Computed values

A neutral N vacancy (site 3 of 3) in In$_2$Al$_3$N$_5$ (space group R$\bar{3}$m) (40-atom simulation cell, with respect to the elemental phases) was studied in r2SCAN+D4 (remark: doubtful: it includes the strain energy of another functional's geometry), where its formation energy equals 5.3 eV.